{"formula": "Ba2ZnSi2O7", "sg": "C2/c", "lab value": "Ba2ZnSi2O7 (C2/c): density 4.75 g/cm³ (Eu-doped)", "xc": "r²SCAN+rVV10", "mass density [g/cm³]": 4.79, "energy above the lowest-energy combination of other phases [meV per atom]": -25, "cohesive energy Ec [eV atom⁻¹]": 6.02}